Computed values

Within RPBE, substitutional Zn on the Al site at the Σ3 (112)[1-10] symmetric tilt grain boundary of CsCl-type RhAl (one impurity atom per 0.87 nm²) (remark: not checked against measurements) is found to have an E_seg,min (from a substitutional site in bulk RhAl, negative if bound) of -0.02 eV.

Within r2SCAN, Ni substituting for Al at the coincidence interface of RhAl(110) with O-terminated α-quartz SiO2(0001) (substituting on the most open Al site, one solute atom per 1.25 nm², matched at 10:6 surface cells, rotated by 0°, SiO2 strained by 0.9% and -1.1%) (remark: not checked against measurements; an idealized interface, with no sites tried inside the SiO2; the partner has distorted) is found to have a segregation energy from substitutional solution in the RhAl bulk (negative when the solute is bound) of 0.95 eV.